{"compound": "reaction MoHCp(CO)3(g) + 5 O2(g) → Mo(s) + 5 CO2(g) + 3 CO(g) + 3 H2(g)", "method": "r2SCAN+rVV10//rev-vdW-DF2", "remark": "this method missed its lab check, putting depositions too far uphill", "electronic reaction energy [eV]": -16.91, "reaction free energy with each gas at 1 bar (200 °C) [eV]": -20.36, "reaction free energy with each gas at 1 bar (300 °C) [eV]": -20.99, "reaction free energy with each gas at 1 bar (400 °C) [eV]": -21.62}
{"compound": "Si₀.₅Ge₀.₅(100)-(2×1):H with one H per dimer atom", "system": "surface Ge atom (bonded to H and 2 Ge, and to Al of the adsorbate; 0.2 Å above the adsorbate-free surface's top heavy atom) beside reacted AlMe2(OiPr) (inserted into a surface Ge-Si bond), adsorbate coverage of 0.82 per nm²", "method": "HSE06 ΔSCF on r2SCAN+rVV10 geometries", "remark": "its lab check passed, but had no case like this; one random arrangement of the alloy; a 3p hole stands in for the 3d one; other products may be lower", "core-level Ge 3d5/2 binding energy (from the vacuum level of the adsorbate-free surface, calibrated to one measured line) [eV]": 33.42, "core-level Ge 3d5/2 binding-energy shift (relative to the substrate's own line) [eV]": -0.27}